Computed values

DFT-r2SCAN run on rhombohedral MgZn3(10-11) in R-3m, #166, terminated by Zn over 2 Zn, Zn and 2 Zn and, on the other side, terminated by Mg over Zn finished: mean surface energy = 0.92 J/m², mean tensile surface stress averaged over directions = 1.9 N/m